Simulation summary

compound, system, functional, remark, computed mean in-gap impurity-band position ⟨EIB⟩ − E_VBM (majority spin) [eV], computed lower edge of the majority-spin in-gap impurity band relative to the VBM [eV], computed highest energy of the dopant-induced gap band in the majority spin channel with respect to the VBM [eV], fractional occupation of the majority-spin impurity band in the band gap [%], fraction of the majority-spin in-gap impurity band localized on Re [%], proportion of the impurity-induced majority-spin gap states on the rhenium atom's nearest neighbours [%]
rhombohedral InGaZnO4 (R3m) with Re substituting for 11.1% of the In (1.4×10²¹ dopants per cm³), "Ga/Zn layer-ordered crystal, periodic neutral dopants, pristine r2SCAN cell, no SOC", r2SCAN meta-GGA, not checked against measurements, 0.91, 0.75, 1.00, 100, 66, 17